Calculated properties

Task: estimate the harmonic transition-state theory on rev-vdW-DF2 result for the reaction SiCH3* → CH3* + Si* on Al/Cu-terminated η2-CuAl(001) (axes b < c < a) (remark: this method missed its lab check on barriers).
Answer: log10(k_1/s⁻¹), forward step, T = 200 °C 4.0, log10(k_1/s⁻¹), forward step, T = 300 °C 5.5, log10(k_1/s⁻¹), forward step, T = 400 °C 6.5 and log10 k_b (s⁻¹ per site, unit coverages) at 300 °C 3.7

Task: estimate the ωB97M-V/SMD//B3LYP-D4 result for the third transition state in the aqueous cleavage of the Si-Si bond of Si(SiH3)2F-SiH3 (a cluster model of silicon) by NH2O⁻ (3 further explicit waters, etchant at 1 mol/L, associative path; at this point: Si-Si breaks).
Answer: Si–Si(leaving group) Wiberg bond index 0.30, partial charge on the central Si from IAO population analysis 1.07 e and IAO partial charge of the leaving silicon atom -0.14 e

Q: What does r2SCAN on HSE06 geometries give for Sc on Y's site in cubic Y2O3 (space group Ia-3) (charge +1, spin 1/2, on the Y site with 6 O at a mean 2.28 Å, about C1 symmetry, nucleus: Y with 6 O at 2.16 to 2.64 Å, 2.64 Å from the atom with the most spin) (remark: the isotropic part lacks core polarization)?
A: The ⁸⁹Y isotropic hyperfine coupling constant is 8.15 MHz and the A_dip(⁸⁹Y) (A∥ = A_iso + 2A_dip) is -1.41 MHz.

Q: What does RPBE//rev-vdW-DF2 give for SiHI2 adsorbed on a Ni/Si-terminated NiSi(111) slab already carrying 1.3 iPr-amd per nm² (1.54 nm² cell, iPr-amd: N,N'-diisopropylacetamidinate) (remark: the same calculation in rev-vdW-DF2 missed its lab check on clean surfaces)?
A: The formation energy E_f with respect to gaseous HI, SiH4 and H2 is -0.68 eV.

Q: What does HISS give for a V_O–F complex near the o-Hf0.5Zr0.5O2(100)/a-Al2O3 interface (depth in a-Al2O3 = 0.0 Å, relative to interface 1) (remark: one site in one model; shallow levels aren't counted)?
A: The preferred charge state with E_F at the top of the valence band of orthorhombic Hf0.5Zr0.5O2 is 1 e and the favored charge state at E_F = E_C of orthorhombic Hf0.5Zr0.5O2 is -1 e.

Q: What does r2SCAN-D4//ωB97X-D3(BJ) give for the gas-phase dissociative ionization e⁻ + SnMe(NMe2)2 → SnMe(NMe2) + NMe2⁺ (rearranged) + 2 e⁻ (remark: not checked against measurements)?
A: The thermodynamic threshold (T = 0 K) is 7.01 eV.

Q: What does HSE06 on r2SCAN geometries give for an O atom (bonded to 2 Ga and 2 Zn; 3.01 Å from the defect) at an O vacancy holding two H (charge +2; as one H on metal and a hydroxyl; the missing O was bonded to 4 Zn; nearest metals Zn at 1.8 Å, Zn at 1.9 Å, Zn at 2.1 Å, Zn at 2.4 Å and Zn at 3.4 Å) in amorphous GaZnO_x (Ga/Zn = 1/2) (remark: such values missed their lab check; a learned potential made the glass)?
A: The ¹⁷O quadrupolar coupling constant C_Q is -3.85 MHz.

Q: What does LAK ΔSCF on r2SCAN geometries give for an O atom (of a hydroxyl; neighbours In at 2.21 Å (which has 6 O), In at 2.23 Å (6 O), In at 2.29 Å (6 O); H at 0.972 Å; 0.97 Å from the defect) at interstitial H (charge +1; as a hydroxyl; nearest metals In at 2.6 Å, In at 2.6 Å, In at 2.6 Å, Ga at 2.7 Å and In at 2.8 Å) in amorphous In-Ga-Zn oxide (In:Ga:Zn = 3:1:1) (remark: a learned potential made the glass; includes a lasting rearrangement of the glass; without the cell's charged background, about 0.2 eV higher per unit of positive charge)?
A: The O 1s core-level shift (CLS) from the mean O binding energy in the pristine film is 1.89 eV.

Task: estimate the r2SCAN+rVV10 result for a bilayer of BiTeBr (Br-Bi-Te from the bottom) on BiTeBr (Te-Bi-Br from the bottom) midway between AbC AcB and AbC BaC stacking (anion positions in capital letters, lowest atomic plane first) (remark: not checked against measurements).
Answer: relative energy ΔE (reference: AbC AcB stacking) 18.77 meV per unit cell and vertical distance between the nearest atomic planes of adjacent layers 3.144 angstrom

Task: estimate the B3LYP-D4/C-PCM result for the second transition state in the aqueous cleavage of the Si-Si bond of SiH(OH)-Si on an edge of a ten-atom cage cut from silicon and capped with H, as on a (100) face (a cluster model of silicon) by acid hydrolysis with H3O⁺ (3 further explicit waters, etchant at 1 mol/L, direct path with no adduct; at this point: 2 H transfers).
Answer: Si–Si distance to the leaving group 4.093 angstrom and imaginary frequency magnitude 662 cm⁻¹

Task: estimate the optB88-vdW//rev-vdW-DF2 result for MoO2I2* dissociation to MoO2I* + I* on H/Mo(110) with 10.7 H atoms/nm² (A = 1.12 nm²) (remark: the same calculation in rev-vdW-DF2 missed its lab check on clean surfaces' barriers; it may split as it lands).
Answer: forward activation barrier from the adsorbed reactant 0.09 eV

Q: What does r2SCAN give for Mg-substituted polar orthorhombic HfO2 with Mg on 3.12% of cation sites and 1.56% of the O sites vacant to compensate it (+2% biaxial strain relative to the polar phase's (001) plane, lowest-energy orientation for this phase, one Hf31MgO63 SQS cell) (remark: not checked against measurements)?
A: The shortest cell edge in the pseudocubic setting is 4.978 angstrom, the intermediate edge length of the pseudocubic cell is 5.128 angstrom and the longest pseudocubic lattice parameter is 5.344 angstrom.